{"formula": "a free-standing (-111) film of 6 cation layers cut from monoclinic (P21/c) HfO2", "case": "bare, doped with 2 Sc for Hf and 1 O vacancy per 44 Å² cell, dopants in the second cation layer", "xc": "r²SCAN+rVV10", "remark": "not checked against measurements", "mean Sc ECoN": 5.8, "average nearest-neighbor bond length of Sc [Å]": 2.095, "mean QTAIM charge of Sc [e]": 2.09, "closest Sc···Sc contact distance [Å]": 3.14, "closest Sc-to-O-vacancy distance [Å]": 2.20, "mean change in the vectors of bonds distant from the dopant sites [Å]": 0.00}
{"formula": "Mn segregated at the Σ5 (310)[001] symmetric tilt grain boundary in fcc Cu", "case": "one solute atom per 0.81 nm²", "xc": "r2SCAN meta-GGA", "remark": "this method missed its lab check", "segregation energy at the preferred site with respect to the substitutional position in bulk Cu (negative = exothermic) [eV]": -0.56}